BaPdSb in I4_1md by r2SCAN+rVV10 -> plasma frequency 3.15 eV, rms Fermi velocity 4.62 ×10⁵ m/s, resistivity times mean free path 23.8 ×10⁻¹⁶ Ω m², lowest plasma frequency 2.65 eV, highest plasma frequency 3.38 eV, resistivity times mean free path along best axis 20.5 ×10⁻¹⁶ Ω m²
Ca2InLa in P4/mmm by r2SCAN meta-GGA -> elastic constant (C11) 57.1 GPa, elastic constant (C12) 31.4 GPa, elastic constant (C13) 12.7 GPa, elastic constant (C33) 58.1 GPa, elastic constant (C44) 25.2 GPa, elastic constant (C66) 37.3 GPa
C24H26CuO4 in P-1 by r2SCAN+rVV10 shifted to the HSE06 gap -> refractive index at long wavelengths 1.73, electronic permittivity 2.99, refractive index at 589 nm 1.76, birefringence at long wavelengths 0.171, birefringence at 589 nm 0.189, Abbe number 28
Ba2Co2Ge2N in P-1 by r2SCAN meta-GGA -> states at the Fermi level per eV per atom of its element (Ba 5d) 0.27, states at the Fermi level per eV per atom of its element (Co 3d) 0.60, states at the Fermi level per eV per atom of its element (Ge 4s) 0.012, states at the Fermi level per eV per atom of its element (Ge 4p) 0.27, states at the Fermi level per eV per atom of its element (N 2p) 0.12
AlLaNi3Zn in P2/m by r2SCAN meta-GGA -> colour CIELAB (L*) 81, colour CIELAB (a*) -1, colour CIELAB (b*) 6, colour CIELAB (C*) 6
CrIr6W5 in Immm by r2SCAN meta-GGA -> energy of formation -0.26 eV/atom
B4O12SrY3 in R32 by HSE06 hybrid DFT -> calculated band gap 0.00 eV
AgBr6CdNa2 in P1 by r2SCAN+rVV10 -> energy of formation -1.07 eV/atom